Calculated properties

diamond-cubic Ge (Fd-3m), Ir on Ge's site, neutral, 1 unpaired electron / PBEsol (remark: from a small supercell, whose images affect the defect strongly; the host's gap nearly or wholly closes in this functional; sensitive to a small gap between the defect's levels) / on-site spring constant k_min of iridium in the most compliant direction: 16.6 eV/Å² / on-site IFC of Ir (intermediate axis): 16.6 eV/Å² / Ir self-force constant along the stiffest principal axis: 18.1 eV/Å²